CH₃CH* → CH₃C* + H* on Ru(10-11) by rev-vdW-DF2 (remark: not checked against measurements) → ΔE_rxn (species adsorbed separately) -0.93 eV
clean (110) surface of tungsten, reaction C6H13S* → C6H13* + S* at a full inhibitor layer of hexanethiol (bound by HexSH → C6H13S* + ½ H2; 6.1 per nm²), 1.48 nm² cell by transition-state theory on optB88-vdW//r2SCAN+rVV10 (remark: r2SCAN+rVV10 missed its lab check on layers' densities and losses; the products may lie far above their lowest places; the reference surface relaxed to a lower form) → log10 of the backward rate constant (s⁻¹) at 250 °C 7.9
rutile TiO₂ with 1 Ti replaced by Si in a supercell of 8 formula units, (110) film clamped to the lattice of SnO2, space group P1, the ideal rutile cell's axes a ≤ b by LDA (remark: the same calculation in PBEsol on the r2SCAN+rVV10 structure missed its lab check; for one orientation of the dopants) → optical relative permittivity parallel to a 6.01, clamped-ion permittivity along the b axis 5.93, ε_∞ along c 6.44
cubic aluminium (Al) (Fm-3m, cubic), freestanding [110]-oriented nanowire, 1.47 nm in diameter,, 30 atoms per repeat by r2SCAN → DOS at E_F 0.277 states/(eV atom)
bare Cu(111), reaction [C3H7Cl2Si]* + HfCp(NMe2)3 → NMe2* + [C3H7Cl2Si]Hf(C5H5)(NMe2)2* (HfCp(NMe2)3 = (cyclopentadienyl)tris(dimethylamido)hafnium) at a full inhibitor layer of trichloro(propyl)silane (bound by Si(nPr)Cl3 → SiC3H7Cl2* + Cl*; 2.0 per nm²), 1.48 nm² cell by r2SCAN+rVV10 (remark: an unconfirmed saddle) → reacting Hf-Cl distance at the transition state 2.65 Å, reacting Hf-N distance at the transition state 3.35 Å, reacting N-Cu distance at the transition state 2.02 Å
gadolinium-doped wurtzite GaN (8.33% of cation sites), stress-free, one quasi-random Ga44Gd4N48 cell by r2SCAN (remark: the same calculation in r2SCAN+rVV10 missed its lab check) → high-frequency dielectric constant perpendicular to the c axis 5.64, ε_∞,∥ 5.78
4H-SiC (P63mc), Cl on C's site next to a vacancy of Si, 4H polytype, charge +1, spin 1, on the hexagonal site of Si and the quasi-cubic site of C, about Cs symmetry, nucleus: C with 3 Si at 1.83 to 1.84 Å, with the most spin, mean of 2 alike by DD-PBE0 on HSE06 geometries → A_iso(¹³C) 53.4 MHz, b(¹³C) (where A∥ = a + 2b) 24.0 MHz, net spin within the atom's Voronoi cell 0.546 electrons
AlB2-type tantalum diboride by PBEsol (remark: not checked against measurements) → specific Sharvin conductance, (0001) plane 1.32 ×10¹⁵ S/m², specific Sharvin conductance, (10-10) plane 1.29 ×10¹⁵ S/m², specific Sharvin conductance, (11-20) plane 1.31 ×10¹⁵ S/m², specific Sharvin conductance, (10-11) plane 1.30 ×10¹⁵ S/m², ballistic conductance per area, mean over all planes 1.31 ×10¹⁵ S/m²
ScCu2 (I4/mmm), (100) top surface, current in that plane and perpendicular to [010], single crystal with fully diffuse surfaces by r2SCAN + a Boltzmann size-effect model (remark: not checked against measurements; its bulk resistivity comes from a calculation that missed its lab check) → thin-film resistivity at 295 K and 5 nm thickness 27.3 uOhm cm, thin-film resistivity at 295 K and 10 nm thickness 21.6 uOhm cm, thin-film resistivity at 295 K and 20 nm thickness 18.2 uOhm cm
NiAl(110) + 8.7 S/nm² (adsorbed on the bare surface), 0.92 nm² cell by r2SCAN+rVV10 (remark: a rebuilt layer, which a real surface needn't reach) → mean Bader charge before modification of surface Ni bonded to 2 S of the added atoms -1.81 e, mean QTAIM (Bader) atomic charge of surface Ni in the modified surface, 2 added S attached -0.89 e, pre-modification average Ni–Al back-bond distance (bonds that remain unbroken) at surface Ni sites that bind 2 added S 2.443 Å, final mean length of surviving Ni–Al back bonds at surface Ni coordinated by 2 added S 2.511 Å
low-density non-crystalline InGaZnO₄ (mass density 4.75 g/cm³), Ga atom (with a share of the trapped electrons; neighbours O at 1.86, 1.87 and 2.00 Å; nearest metal In at 2.77 Å; 1.63 Å from the defect) at an O vacancy (charge 0; the missing O was bonded to 1 In and 1 Ga; nearest metals In at 1.6 Å, Ga at 1.6 Å, In at 3.2 Å, Zn at 3.6 Å and Ga at 3.8 Å) by r2SCAN (remark: not checked against measurements; a learned potential made the glass; with the core hole its sign may differ) → Ga 1s binding energy shift without final-state effects, relative to the Ga average in the defect-free film 0.38 eV, Ga 1s BE shift (initial state only, same atom, defective minus pristine) 0.58 eV
zincblende cadmium monosulfide, Mo replacing Cd by r2SCAN with HSE06 band edges → 0–0 transition energy for hole capture starting from charge state +1 1.45 eV, relaxation energy for hole capture in charge state +1 0.52 eV, mean energy of the phonons coupled to hole capture by a centre of charge +1 34 meV, lower bound on the Huang–Rhys factor S for hole capture in charge state +1 15.3, classical activation barrier to radiationless hole capture at a centre of charge +1 0.42 eV, luminescence band width at 300 K for capture of a hole by the defect with charge +1 0.41 eV
non-crystalline In–Ga–Zn oxide with [In]:[Ga]:[Zn] = 1:1:2, Ga atom (with a share of the trapped electrons; neighbours O at 1.87, 1.87, 2.16 and 2.34 Å; nearest metal Ga at 2.68 Å; 1.59 Å from the defect) at an O vacancy (charge 0; the missing O was bonded to 2 Ga and 1 Zn; nearest metals Ga at 1.6 Å, Ga at 1.6 Å, Zn at 2.4 Å, Zn at 3.2 Å and Zn at 3.6 Å) by r2SCAN (remark: such values missed their lab check; a learned potential made the glass) → ⁷¹Ga QCC (C_Q) 28.4 MHz, EFG asymmetry parameter η 0.48
amorphous In-Ga-Zn oxide (In:Ga:Zn = 3:1:1), Ga atom (bonded to 4 O; 3.13 Å from the defect) at interstitial H (charge +1; as a hydroxyl; nearest metals Zn at 2.4 Å, Zn at 2.4 Å, In at 2.6 Å, Zn at 2.8 Å and Zn at 2.9 Å) by HSE06 on r2SCAN geometries (remark: such values missed their lab check; a learned potential made the glass) → ⁷¹Ga QCC (C_Q) 16.1 MHz
pristine cobalt (0001) substrate, Al atom (in AlCl; bonded to Cl, and to 3 Co of the surface) of reacted AlCl3 (split into AlCl (on Co) and 2 × Cl (on Co)), coverage 1.19 per nm² by RPBE ΔSCF on r2SCAN+rVV10 geometries (remark: its lab check passed, but had no case like this; its calibration, in a metal, may not carry over; other products may be lower) → Al 2p3/2 XPS peak position on a Fermi-referenced binding-energy scale calibrated with one measured line 73.01 eV
amorphous In-Sb-O (In:Sb = 5:1) by r2SCAN (remark: a learned potential made the glass; not checked against measurements) → fraction of Sb with CN = 5 8 %, fraction of Sb with CN = 6 92 %
a free-standing (101) film of 8 cation layers cut from tetragonal (P42/nmc) Hf0.5Zr0.5O2, indexed on a 3.6 × 3.6 × 5.2 Å cell, Hf and Zr in alternate planes, in-plane lattice relaxed, with areas as cut, bare by one-shot HSE06 on r2SCAN+rVV10 orbitals and geometries (remark: not checked against measurements; the k-mesh can miss a band edge) → IE (higher-E_vac face) 8.11 eV, surface ionization potential on the side where the vacuum level lies lower 7.86 eV, electron affinity of the surface with the higher vacuum level 2.55 eV, electron affinity (E_vac − E_C), lower-E_vac surface 2.29 eV, calculated band-gap energy (counting any surface states) 5.56 eV
rutile tin(IV) oxide, complex of F replacing O and the Sn vacancy, in its lowest form at each charge by HSE06 (remark: not checked against measurements) → relaxation volume of the defect with charge -3, electron chemical potential at the VBM 9.3 Å^3, V_rel (q = -3, E_F = CBM) -17.2 Å^3, change in formation energy per unit tensile biaxial strain in the (001) plane for charge state -3 with the Fermi level at the valence band maximum -197 meV/%, formation energy change per unit tensile strain under [100] uniaxial stress, q = -3, E_F at the valence band maximum -41 meV/%
gas-phase dissociative ionization e⁻ + AlMe2(OSiH3) → AlMe(OSiH3) + CH3⁺ + 2 e⁻ by PBE0-D3(BJ)//ωB97X-D3(BJ) (remark: not checked against measurements) → thermochemical threshold at 0 K 13.37 eV
fluorinated monoclinic HfO₂(-111) surface (18.3 F/nm²), C atom (in C2H6, which has no bond to the surface; bonded to 3 H and C; one of 2 alike) of reacted AlMe3 (split into CH3Al (on F) and C2H6 (with no bond to the surface)), coverage 0.76 per nm² by r2SCAN ΔSCF on r2SCAN+rVV10 geometries (remark: not checked against measurements; the surface is metastable, as it has a lower form; other products may be lower) → C 1s core-level shift with respect to C bound to 3 H and Al in gaseous TMA 1.31 eV, initial-state C 1s binding-energy shift vs. C bound to 3 H and Al in gas-phase trimethylaluminum 1.87 eV, final-state (screening) part of the C 1s shift (relative to C bonded to 3 H and Al in gaseous AlMe3) -0.56 eV
bixbyite diindium trioxide (Ia-3, cubic), Fe replacing In, charge +1, spin 2, on the In site with 6 O at a mean 2.19 Å, about C2 symmetry, nucleus: Fe with 6 O at 1.87 to 2.15 Å, part of the defect and with the most spin by PBEsol on HSE06 geometries → net spin within the atom's Voronoi cell 3.281 electrons
the reaction MoHOCl3* → MoOCl3* + H* on Mo(110) by RPBE//rev-vdW-DF2 (remark: this method puts whole depositions too far uphill) → ΔE_rxn (species adsorbed separately) -0.31 eV
rutile TiO2, (001) film clamped to the lattice of WO2, space group I-4, the ideal rutile cell's axes a ≤ b, single domain at 0 K and fixed strain by PBEsol (remark: the same calculation in r2SCAN+rVV10 missed its lab check; undoped rutile TiO2 comes out much too soft) → average static permittivity ⟨ε_s⟩ 47.0, out-of-plane static dielectric constant 72.7, ε_s along a 34.1, zero-frequency dielectric constant for E ∥ b 34.1, static dielectric constant along c 72.7
aqueous-phase oxidation of Si(OH)₃-SiH₃ (a model cluster for silicon) by HO₂⁻ at the Si-Si bond, 4 further explicit waters, etchant at 1 mol/L, multistep oxidation by ωB97M-V/SMD//B3LYP-D4 (remark: this method missed its lab check) → ΔG‡ component at 25 °C from the electronic energy in vacuum 34.5 kJ mol⁻¹, continuum solvation contribution to the Gibbs energy of activation at 25 °C 6.6 kJ mol⁻¹, vibrational zero-point term in the activation Gibbs energy at T = 25 °C -2.4 kJ mol⁻¹, thermal enthalpy contribution to the Gibbs free energy of activation at 25 °C -0.9 kJ mol⁻¹, entropic contribution (−TΔS‡) to the Gibbs free energy of activation at 25 °C 4.2 kJ mol⁻¹
pair of neutral Be and Mg atoms in vacuum, lowest electronic state found, relative to the separate atoms by scalar-relativistic r2SCAN (remark: not checked against measurements) → potential energy of interaction with the atoms 1.2 Å apart 11.69 eV, potential energy of interaction with the atoms 1.3 Å apart 9.110 eV, potential energy of interaction with the atoms 1.4 Å apart 7.137 eV, potential energy of interaction with the atoms 1.5 Å apart 5.615 eV, potential energy of interaction with the atoms 1.6 Å apart 4.175 eV, potential energy of interaction with the atoms 1.8 Å apart 2.190 eV
O-deficient orthorhombic Pca2_1 HfO₂ with uncompensated vacancies on 1.56% of the O sites, (001) film at +2% biaxial strain, Hf32O63 cell, uniform polarization reversal with oxygen crossing the cation planes, through Pbcm by r2SCAN+rVV10 → anion switching displacement relative to the cations (mean) 0.713 Å, average dynamical charge per anion along the switching path -2.10 e
reaction NiCp(NO)* + O* → Ni(cyclo[CCHCHCHCH])(NO)* + OH* on Ni(111) by optB88-vdW//rev-vdW-DF2 (remark: the same calculation in rev-vdW-DF2 missed its lab check) → transition-state energy relative to the separately adsorbed reactants 1.26 eV
dissociative attachment of a free electron to MgFCl (gas phase, products MgF⁻ and Cl) by ωB97M-V//ωB97X-D3(BJ) (remark: not checked against measurements) → thermochemical threshold at 0 K 3.38 eV
the aqueous half-reaction [Fe(C6H5O7)(H2O)3] + e⁻ ⇌ [Fe(C6H5O7)(H2O)3]⁻, ligand, in any protonation state: citrate by PBE0-D3(BJ)/SMD//B3LYP-D4 with 12 explicit outer waters (remark: the method's mean absolute error on like measurements is 0.19 V) → standard redox potential (vs. SHE) 0.57 V
pair of neutral Ar and Nb atoms in vacuum, lowest electronic state found, spin-unrestricted by scalar-relativistic r2SCAN → ⟨S²⟩(R = 2 Å) 8.75, ⟨S²⟩(R = 2.2 Å) 8.75, ⟨S²⟩(R = 2.4 Å) 8.75, ⟨S²⟩(R = 2.6 Å) 8.75, ⟨S²⟩(R = 2.8 Å) 8.75
perovskite cell of 8 CaTiO₃ units with 6 of its titanium atoms replaced by tin, one quasi-random cell, stress-free, space group P21, pseudocubic axes a ≤ b ≤ c by r2SCAN+rVV10 (remark: not checked against measurements; includes local shifts around the defects) → mean polar off-centring of titanium along the a axis 0.096 Å, mean polar off-centring of titanium along the b axis 0.000 Å, polar displacement parallel to c averaged over titanium sites 0.000 Å, ionic dipole moment per unit volume from formal charges 4.6 μC/cm²
gas-phase dissociative ionization e⁻ + SnCl2(NEtMe) → SnCl(NEtMe)⁺ + Cl + 2 e⁻ by r2SCAN-D4//ωB97X-D3(BJ) (remark: not checked against measurements) → thermochemical threshold at 0 K 10.07 eV